Computed values

## 2D heterostructure tin diselenide/tungsten ditelluride
r2SCAN+rVV10 with HSE06 band edges results
remark: unreliable, as it has next to no gap; this method failed a lab check: barrier for holes
hole barrier from the lower sheet into the upper: 1.459 eV

## 2D heterostructure tin disulfide/ZrSSe
r2SCAN+rVV10 with HSE06 band edges results
remark: this method failed a lab check: barrier for holes
hole barrier from the lower sheet into the upper: 1.057 eV

## 2D heterostructure Mo0.25W0.75S2/hafnium diselenide
r2SCAN+rVV10 with HSE06 band edges results
remark: this method failed a lab check: barrier for holes
hole barrier from the lower sheet into the upper: 0.096 eV

## 2D heterostructure PtTeSe/SiH
r2SCAN+rVV10 with HSE06 band edges results
remark: this method failed a lab check: barrier for holes
hole barrier from the lower sheet into the upper: 0.094 eV